Formula; Symmetry; Case; Method; Result
cubic K2Sn2O3; -; -; r2SCAN+rVV10; calculated Kane energy at the minimum direct band gap 3.79 eV
tungstyl chloride; Pmc2_1, #26; -; r2SCAN+D4; calculated Kane energy at the minimum direct band gap 0.07 eV
In2PO2N; Cmc2_1, #36; -; DFT (r2SCAN); calculated Kane energy at the minimum direct band gap 0.00 eV
boron trisulfide; P-6c2, #188; -; r2SCAN+rVV10; calculated Kane energy at the minimum direct band gap 1.48 eV
LiTaMoO6; Pbcn, #60; -; DFT (r2SCAN); calculated Kane energy at the minimum direct band gap 0.20 eV
beta-zirconium chloronitride; -; -; r2SCAN+rVV10; calculated Kane energy at the minimum direct band gap 0.03 eV
NaNbTe2; R3m; gap: G0W0, wavelength: 1064, thickness: 500; DFT (r2SCAN); calculated Kane energy at the minimum direct band gap 1.78 eV
Sn2Sb2Te5; P-3m1, #164; -; r2SCAN+rVV10; "calculated Kane energy at the minimum direct band gap 0.57 eV; calculated absorption onset relative to the band gap 0.14 eV"
cubic molybdic anhydride; -; gap: HSE06, wavelength: 589, thickness: 500; DFT (r2SCAN); calculated Kane energy at the minimum direct band gap 1.84 eV
Zn2B2O5; Cm, #8; gap: HSE06, wavelength: 589, thickness: 500; r2SCAN+rVV10; calculated Kane energy at the minimum direct band gap 0.32 eV
LiCa3NbN4; P-1, #2; -; DFT (r2SCAN); calculated Kane energy at the minimum direct band gap 0.53 eV
MgTi5As2O16; Cmmm, #65; -; DFT (r2SCAN); calculated Kane energy at the minimum direct band gap 0.00 eV